the reaction CH2C(O)CHCHCH* + O* → CH2C(O)CHCCH* + OH* on Mo(110) by harmonic transition-state theory on RPBE//rev-vdW-DF2 => log10 of the forward rate coefficient in s⁻¹ per surface site at 200 °C, for unit coverages of the reactants -3.4, log10 of the forward rate coefficient in s⁻¹ per surface site at 300 °C, for unit coverages of the reactants -0.4, log10 of the forward rate coefficient in s⁻¹ per surface site at 400 °C, for unit coverages of the reactants 1.6, log10(k_rev/s⁻¹) at 300 °C, per site at unit coverages 4.8
the reaction CHNH* → CH* + NH* on Ru(10-11) by harmonic transition-state theory on rev-vdW-DF2 (remark: this method missed its lab check on barriers) => base-10 logarithm of the forward reaction rate constant in s⁻¹ at 200 °C 2.9, base-10 logarithm of the forward reaction rate constant in s⁻¹ at 300 °C 4.7, base-10 logarithm of the forward reaction rate constant in s⁻¹ at 400 °C 6.0, log10(k_rev/s⁻¹) at 300 °C, per site at unit coverages -6.1